Simulation summary

Sr2Mg5Si3 (Cmm2) / HSE / density of states within about 0.4 eV of the Fermi level 0.204 states/eV per atom
Ti3Ir2CuGaAl2 (Amm2), neutral Ga-on-Al antisite, 27-atom cell / HSE / density of states within about 0.4 eV of the Fermi level 0.345 states/eV per atom
Y7LuAsP3Te4 (C2/m), far pair / GGA-PBEsol / density of states within about 0.4 eV of the Fermi level 0.345 states/eV per atom
NbPtS2Te2 (P1) / HSE06+D3(BJ) / density of states within about 0.4 eV of the Fermi level 0.416 states/eV per atom